Computed values

Zn8S4Se3Te (#156) was studied in r²SCAN, where its unit cell dimension a equals 3.948 Å and its c equals 25.84 Å.
Within r²SCAN, CaPdO3 (P6322) is found to have a unit cell dimension a of 5.436 Å and a c of 5.322 Å.
Cl-site Br in TlThTe2Cl (#2) (substitution level 1/6) was studied in r²SCAN, where its unit cell dimension a equals 4.527 Å, its lattice parameter b equals 9.359 Å, its c equals 9.655 Å, its average distance from the dopant atom to the nearest neighboring atom equals 2.785 Å and its atomic volume change ΔΩ/Ω_0 equals 0.566 %.
Zn2Pt2La (#139) was studied in r²SCAN, where its unit cell dimension a equals 4.036 Å and its c equals 11.91 Å.
Within r²SCAN, Ag2Pd9Pt (#123) is found to have a unit cell dimension a of 3.922 Å and a c of 11.92 Å.
Ge5Si3 (Amm2) was studied in r²SCAN, where its unit cell dimension a equals 3.950 Å, its lattice parameter b equals 7.886 Å and its c equals 11.14 Å.
FePtPd3Ni3 (P-4m2) was studied in PBEsol, where its unit cell dimension a equals 3.695 Å and its c equals 7.529 Å.
Se-site Sb (site 3 of 5) in Hf4Se5Te3 (#156) (substitution level 1/15) was studied in r2SCAN+D3(BJ), where its unit cell dimension a equals 3.818 Å, its c equals 25.86 Å, its average nearest-neighbor distance at the 3-coordinate dopant site equals 2.828 Å and its atomic volume change ΔΩ/Ω_0 equals 0.195 %.
GeSi6 (#166) was studied in r²SCAN, where its unit cell dimension a equals 3.870 Å and its c equals 66.33 Å.
Within r²SCAN, Ru3V2 (#139) is found to have a unit cell dimension a of 2.982 Å and a c of 15.26 Å.
In-site Zr in chalcopyrite InAgS2 (#122) (substitution level 1/8) was studied in r²SCAN, where its unit cell dimension a equals 5.875 Å, its c equals 11.46 Å, its average nearest-neighbor distance at the 4-coordinate dopant site equals 2.462 Å and its atomic volume change ΔΩ/Ω_0 equals 0.432 %.
Within r²SCAN, Sc-site Pb in AlB2-type ScB2 (#191) (with 4.17% lead) is found to have a unit cell dimension a of 3.140 Å, a c of 3.567 Å, an average nearest-neighbor distance at the 12-coordinate dopant site of 2.670 Å and an atomic volume change ΔΩ/Ω_0 of 0.994 %.
Within r²SCAN, P substituting for S (next to 3 Al and 1 Zn) in ZnAl5S8 (F-43m) (1 in 32) is found to have a unit cell dimension a of 10.03 Å, an average nearest-neighbor distance at the 4-coordinate dopant site of 2.320 Å and an atomic volume change ΔΩ/Ω_0 of 0.245 %.
Within r²SCAN, Ta-site Fe in cubic pyrochlore Ta2Ca2O7 (substitution level 1/8) is found to have a unit cell dimension a of 10.35 Å, an average nearest-neighbor distance at the 6-coordinate dopant site of 1.855 Å and an atomic volume change ΔΩ/Ω_0 of -2.298 %.
As-site Ge in Sb4AsTe7 (#164) (substitution level 1/4) was studied in rVV10, where its unit cell dimension a equals 4.425 Å, its c equals 23.40 Å, its average nearest-neighbor distance at the 6-coordinate dopant site equals 3.051 Å and its atomic volume change ΔΩ/Ω_0 equals 0.111 %.
Ni-site Pt in Ga2NiCo2IrMn2 (#115) (substitution level 1/4) was studied in PBEsol, where its unit cell dimension a equals 4.115 Å, its c equals 5.768 Å, its average nearest-neighbor distance at the 8-coordinate dopant site equals 2.553 Å and its atomic volume change ΔΩ/Ω_0 equals 1.530 %.
Within PBEsol, TiCrAgS4 (#24) is found to have a unit cell dimension a of 7.126 Å, a lattice parameter b of 7.224 Å and a c of 10.01 Å.
Ga-site Cd (site 1 of 3) in Ga4Zn3AuY2 (#21) (substitution level 1/12) was studied in r²SCAN, where its unit cell dimension a equals 5.874 Å, its lattice parameter b equals 5.878 Å, its c equals 10.71 Å, its average nearest-neighbor distance at the 4-coordinate dopant site equals 2.619 Å and its atomic volume change ΔΩ/Ω_0 equals 1.050 %.
Within r²SCAN, PtRu (#166) is found to have a unit cell dimension a of 2.733 Å and a c of 13.37 Å.
Within r²SCAN, Fe substituting for Al (2-fold site) in BaNi2Al9 (P6/mmm) (1 in 18) is found to have a unit cell dimension a of 7.888 Å, a c of 3.939 Å, an average nearest-neighbor distance at the 2-coordinate dopant site of 2.342 Å and an atomic volume change ΔΩ/Ω_0 of -0.808 %.
O-site H (1-fold site) in tetragonal perovskite TiPbO3 (substitution level 1/18) was studied in r²SCAN, where its unit cell dimension a equals 3.912 Å, its c equals 4.142 Å, its average distance from the dopant atom to the nearest neighboring atom equals 1.941 Å and its atomic volume change ΔΩ/Ω_0 equals -4.299 %.
Al2Zn2Sr (#139) was studied in r²SCAN, where its unit cell dimension a equals 4.237 Å, its c equals 11.33 Å, its mass density equals 4.449 g/cm^3, its average nearest-neighbour interatomic distance equals 2.728 Å and its smallest interatomic separation equals 2.567 Å.
WVNb2 (#123) was studied in r²SCAN (remark: not the ground state; doubtful), where its unit cell dimension a equals 4.520 Å and its c equals 3.199 Å.
Ge-site Sn (site 3 of 6) in Ge6Si3C (#8) (substitution level 1/18) was studied in r²SCAN, where its unit cell dimension a equals 6.671 Å, its lattice parameter b equals 3.851 Å, its c equals 15.88 Å, its average nearest-neighbor distance at the 4-coordinate dopant site equals 2.520 Å and its atomic volume change ΔΩ/Ω_0 equals 1.904 %.
Within r²SCAN, As-site Se in Al3InN3As (#6) (substitution level 1/4) is found to have a unit cell dimension a of 5.412 Å, a lattice parameter b of 3.380 Å, a c of 6.200 Å, an average nearest-neighbor distance at the 4-coordinate dopant site of 2.462 Å and an atomic volume change ΔΩ/Ω_0 of 0.798 %.
Au-site Sn in AuCuO2 (#98) (substitution level 1/8) was studied in r²SCAN, where its unit cell dimension a equals 4.400 Å, its c equals 10.62 Å, its average nearest-neighbor distance at the 4-coordinate dopant site equals 2.151 Å and its atomic volume change ΔΩ/Ω_0 equals 0.537 %.
Within r²SCAN, CdAg2GeTe4 (#82) is found to have a unit cell dimension a of 6.428 Å and a c of 12.51 Å.
Fe2CaSiP (#107) was studied in r²SCAN, where its unit cell dimension a equals 3.870 Å and its c equals 9.723 Å.
Within r²SCAN, As-site Si in CuPd5As (#123) (substitution level 1/4) is found to have a unit cell dimension a of 3.947 Å, a c of 6.770 Å, an average nearest-neighbor distance at the 8-coordinate dopant site of 2.432 Å and an atomic volume change ΔΩ/Ω_0 of -0.842 %.
Sb-site Ge in ZnK2Cs2Sb2 (#166) (substitution level 1/8) was studied in r²SCAN, where its unit cell dimension a equals 6.339 Å, its c equals 28.52 Å, its average distance from the dopant atom to the nearest neighboring atom equals 2.352 Å and its atomic volume change ΔΩ/Ω_0 equals -0.555 %.
O-site C in In2Ba4O (#11) (substitution level 1/4) was studied in r²SCAN, where its unit cell dimension a equals 8.470 Å, its lattice parameter b equals 7.541 Å, its c equals 9.300 Å, its average nearest-neighbor distance at the 4-coordinate dopant site equals 2.559 Å and its atomic volume change ΔΩ/Ω_0 equals 0.521 %.
ZrRuFeSn (P-43m) was studied in HSE06, where its unit cell dimension a equals 6.306 Å, its mass density equals 9.718 g/cm^3, its average nearest-neighbour interatomic distance equals 2.709 Å and its average distance from Ru to its 8 nearest neighbors equals 2.751 Å.